Computed values

[optB88-vdW//rev-vdW-DF2] NiCl2_ad on the NiSi(111) facet terminated by both Ni and Si and already bearing N(CH3)2 at a surface density of 3.5 nm⁻², cell cross-section 1.16 nm^2 (remark: the same calculation in rev-vdW-DF2 missed its lab check on clean surfaces; the layer rearranges into a higher form than its reference, and a lower one may exist; it may split as it lands): ΔE_ads (negative for stable adsorption) = -3.31 eV, coverage-induced change in adsorption energy from the clean surface (positive if weaker) = 0.72 eV
[rev-vdW-DF2] CH3CH2OH adsorbed on the Mo(110) surface precovered with 4.5 × 10^14 N(CH3)2/cm², cell cross-section 1.12 nm^2 (remark: this method missed its lab check on clean surfaces; the layer rearranges into a higher form than its reference, and a lower one may exist): ΔE_ads (negative for stable adsorption) = -0.32 eV
[RPBE//rev-vdW-DF2] MoO2I(ads) on the mixed Mo–Si termination of tetragonal MoSi2(110) (remark: the same calculation in rev-vdW-DF2 missed its lab check): ΔE_ads (negative for stable adsorption) = -3.32 eV, E_f (vs. Mo(s), HI(g), H2O(g), H2(g)) = -2.06 eV
[RPBE-D3//r²SCAN+rVV10] WCl5 on clean GaN(10-10), molecular adsorbate, areal density 1.01 nm⁻² (remark: not checked against measurements; at best metastable, as a reacted form is lower in r2SCAN+rVV10): binding energy to the surface (negative if bound) = -3.78 eV
[optB88-vdW//rev-vdW-DF2] N2 adsorbed on the Ru(0001) surface precovered with 4.9 × 10^14 C2H5/cm², cell cross-section 1.02 nm^2 (remark: the same calculation in rev-vdW-DF2 missed its lab check on clean surfaces; the layer has a lower arrangement that the search missed; the search may have missed a lower arrangement of the layer): ΔE_ads (negative for stable adsorption) = -0.80 eV, coverage-induced change in adsorption energy from the clean surface (positive if weaker) = -0.07 eV
[RPBE//rev-vdW-DF2] HCHO adsorbed on the Ir(111) surface with 1.9 preadsorbed EtCp ligands per nm², cell cross-section 1.61 nm^2 (remark: the same calculation in rev-vdW-DF2 missed its lab check on clean surfaces): ΔE_ads (negative for stable adsorption) = -0.02 eV